Simulation summary

- ordered In0.5Ga0.5P (Cm), (010) face, 10.0-Å-thick slab: PBEsol+D3(BJ) ionization potential 5.18 eV
- SrCuZn3 (Cmcm): GGA-PBEsol Debye temperature from elastic constants 201.4 K
- ordered Ga1.5Al1.5BP4 (R3m): r²SCAN unit-cell parameter a 3.711 Å, unit-cell parameter c 73.41 Å
- fluorite-type In2Pt, W_In, 1/16 substitution: MACE-MPA-0 (machine-learned potential) substitutional energy 2.41 eV
- GaAl3PSb3 (Pm), In substituting for Al (site 1 of 3), 1 in 12: DD-r2SCANH calculated largest spacing between adjacent energy levels near the Fermi level 1.104 eV, calculated ε(lowest unoccupied) − ε(highest occupied) 1.104 eV
- Co2FeHf3 (P-3m1), Fe_Hf (q = 0) (next to 7 Co and 1 Fe), 36 atoms/cell: r²SCAN mean radial shift ⟨Δr⟩ of the defect's first neighbours (negative if inward) -0.046 Å, maximum host-atom displacement 0.067 Å
- ordered Ga0.4Al0.6 (R-3m), (10-11) face, 10.0-Å-thick slab: PBEsol+D3(BJ) (remark: doubtful: it includes the strain energy of another functional's geometry) specific surface energy 1.31 J/m^2
- InGaSSe (P3m1), sheet, 2 layers: r2SCAN+D3(BJ)-ATM (remark: doubtful) ionization potential 5.99 eV
- Au2Ga2Y (P4/nmm): PET-MAD-S 1.6 (machine-learned potential) wavenumber of the lowest-lying optical phonon at the Brillouin zone centre (negative if imaginary) 40.25 cm⁻¹
- Pt2CuZn (R-3m): HSE density of states N(E) averaged over approximately EF ± 0.4 eV 0.376 states/eV per atom
- TaCoAl5 (P4/mmm), neutral Ta vacancy, 28-atom cell: r²SCAN mean radial shift ⟨Δr⟩ of the defect's first neighbours (negative if inward) -0.038 Å, maximum host-atom displacement 0.059 Å
- GaInTe (P3m1): DFT-LDA calculated energy gap 0.00 eV
- Cd2SSe (I-42d), (110) surface, 4.2 Å film: HSE specific surface energy 0.28 J/m^2
- BiTi3 (I4/mcm): GGA-PBEsol compression modulus 105 GPa
- ScRu3Sn2 (P-3m1): r²SCAN V/N 16.2 Å^3/atom
- chalcopyrite-type zinc tin antimonide, vanadium incorporated on the Sn sublattice, 10% V substitution: HSE (remark: doubtful: the k-mesh, or the interpolation on it, may be too coarse) total spin magnetic moment of the cell 3 Bohr magnetons
- CuGaOS (P21/c), (110) face, 8.9-Å-thick slab: HSE CBM depth below vacuum 3.66 eV
- AsIrZr (Imm2), Zr_As (q = 0), 24-atom host supercell, chemical potentials taken from the elemental phases: GGA-PBEsol E_f 1.09 eV
- Ba2TiMnSe6 (P-3m1): LAK V/N 27.3 Å^3/atom
- L12 FePd3: MGGAC (remark: doubtful: the average over energy may be far from the value at the Fermi level itself, and can even change the other way) density of states N(E) averaged over approximately EF ± 0.4 eV 0.709 states/eV per atom, DOS spin polarization near EF -49.81 %
- Ti3V2C5, (010) film, about 8 Å thick, with Zr for the outermost Ti: HSE calculated energy gap 0.00 eV
- ZrNi5Al4 (P4/mmm), (110) surface, 4.1 Å film: DFT-LDA work function Φ 4.33 eV
- SrI2 (R-3m), sheet, 1 layer: r2SCAN+D4 ionization potential 7.23 eV
- ordered Mg0.4Cd0.2Zn0.4Se (I-4m2), V_Mg (q = 0), 30 atoms/cell: GGA-PBEsol (remark: doubtful: the moment doesn't fit the electron count, so bands are partly filled on this k-mesh) total spin magnetic moment of the cell 1.611 Bohr magnetons, largest on-site spin moment 0.196 Bohr magnetons